Task: estimate the r2SCAN result for an In atom (bonded to 6 O; 3.87 Å from the defect) at an O vacancy holding two H (charge 0; as two H on metals; the missing O was bonded to 2 Ga and 1 Zn; nearest metals Ga at 1.9 Å, Zn at 1.9 Å, Ga at 2.2 Å, Ga at 2.8 Å and In at 3.6 Å) in amorphous 2:1:1 indium-gallium-zinc oxide (remark: not checked against measurements; a learned potential made the glass; includes a lasting rearrangement of the glass; with the core hole its sign may differ).
Answer: initial-state In 1s binding-energy shift (relative to its element's mean in the defect-free film) -0.45 eV and initial-state In 1s binding-energy shift (relative to the same atom without the defect) 0.04 eV

Q: What does HISS give for interstitial oxygen in amorphous InGaZnO4 quenched at 3 K/ps (at a site where it rests at charge 0 as a peroxide ion, with O bonded to Ga at 1.89 Å, In at 2.19 Å, and O bonded to Zn at 1.96 Å, In at 2.25 Å, Ga at 2.33 Å) (remark: a learned potential made the glass; not checked against measurements, and a related check on crystals missed; a single hole may be bound too weakly; one site in one model)?
A: The effective correlation energy U is -0.72 eV.

Task: estimate the r²SCAN on r²SCAN+rVV10 geometries result for a Pt atom (bonded to 4 C, and to Si of the surface) of intact adsorbed Pt(MeCp)Me3 on pristine NiSi(010) in the Pnma setting with b as the smallest lattice parameter (coverage 0.89 per nm²) (remark: the thin slab distorts; the surface is metastable, as it has a lower form; partly dissociated, with a bond stretched by over 18%; at best metastable, as a reacted form is lower).
Answer: Bader charge of Pt (ground state) 0.21 e, Bader charge of Pt (with the core hole, counting its charge) 0.16 e and adsorbate's gain of Bader electrons with the core hole (which overstates the charge transfer) 0.92

Task: estimate the r²SCAN ΔSCF on r²SCAN+rVV10 geometries result for a surface Ti atom (bonded to 5 O; 1.4 Å below the surface's top heavy atom; one of 6 alike) of pristine (110) facet of rutile-type TiO2 (remark: less sure, as electrons probably drifted into a level that the hole pulls down; less sure for a transition metal in a compound).
Answer: core-level Ti 2p3/2 binding-energy shift (relative to the substrate's own line) 0.05 eV and final-state (screening) part of the Ti 2p3/2 shift (relative to the substrate's own line) 0.13 eV

Task: estimate the PBE0-D3(BJ)//ωB97X-D3(BJ) result for the gas-phase oxidative addition Mo(CH2CHCH2)Cp(CO) + H2O → MoH(CH2CHCH2)Cp(OH)(CO) (remark: the same calculation in ωB97M-V missed its lab check on transition metals' reaction enthalpies).
Answer: reaction enthalpy at 298 K -35.3 kJ/mol

Q: What does rev-vdW-DF2//r²SCAN+rVV10 give for an inhibitor layer of pyridine (bound by pyridine + H* → C5H6N*) on amorphous WO3 with 4.1 OH per nm² (a model of tungsten's native oxide) (1.46 nm² cell) (remark: r2SCAN+rVV10 missed its lab check on layers' densities and losses; one more molecule would fit; one patch of a glass that a learned potential made; this layer may not form)?
A: The saturation coverage (until sites run out or further molecules gain over 0.5 eV less than the first) is 1.4 molecules per nm².

Q: What does PBE0-D3(BJ) give for the gas-phase reaction Hf(NEtMe)4 + HF → HfF(NEtMe)3 + HNEtMe (remark: not checked against measurements)?
A: The reaction enthalpy at 298 K is -121.1 kJ/mol and the reaction entropy at 298 K and 1 bar is 31 J/(mol K).

Task: estimate the rev-vdW-DF2 result for CHNH adsorbed on Mo(321).
Answer: net Bader charge on the adsorbate -1.03 e, work function change on adsorption (one adsorbate per 1.11 nm²) -0.43 eV and highest harmonic wavenumber of the adsorbate 3295 cm-1

Q: What does scalar-relativistic r²SCAN give for the helium–iodine neutral-atom pair in isolation (lowest electronic state found, the interaction energy over the bare nuclei's repulsion) (remark: not checked against measurements)?
A: The screening function (0.35 Å apart) is 0.147, the screening function (0.4 Å apart) is 0.121, the screening function (0.45 Å apart) is 0.101, the screening function (0.5 Å apart) is 0.0861, the screening function (0.6 Å apart) is 0.0629 and the screening function (0.7 Å apart) is 0.0457.

Q: What does r2SCAN give for a vacancy on the O sublattice next to F incorporated on the O sublattice in hafnium silicate (HfSiO4) (I41/amd) (in its lowest form at each charge) (remark: not checked against measurements)?
A: The relaxation volume (charge -1, Fermi level at the valence band top) is -0.2 Å³, the relaxation volume (charge -1, Fermi level at the conduction band bottom) is -4.1 Å³, the slope of the formation energy with tensile biaxial strain in the (001) plane (charge -1, Fermi level at the valence band top) is -40 meV/%, the slope of the formation energy with tensile strain under uniaxial stress along [100] (charge -1, Fermi level at the valence band top, minimum over orientations) is -40 meV/% and the slope of the formation energy with tensile strain under uniaxial stress along [100] (charge -1, Fermi level at the valence band top, maximum over orientations) is 1 meV/%.

Q: What does DD-PBE0 on HSE06 geometries give for Fe incorporated on the In sublattice in bixbyite indium oxide (Ia-3) (charge +1, spin 2, on the In site with 6 O at a mean 2.19 Å, about C2 symmetry, nucleus: In with 6 O at 2.16 to 2.32 Å, 3.81 Å from the atom with the most spin, mean of 2 alike) (remark: the isotropic part lacks core polarization)?
A: The isotropic ¹¹⁵In hyperfine coupling a is 10.2 MHz and the axial ¹¹⁵In hyperfine coupling b (A∥ = a + 2b) is 0.55 MHz.

Task: estimate the ωB97M-V//ωB97X-D3(BJ) result for the gas-phase reaction e + RuH2(PF3)4 → PF3⁺ + RuH2(PF3)3 + 2e (remark: not checked against measurements).
Answer: thermochemical threshold energy at 0 K 13.28 eV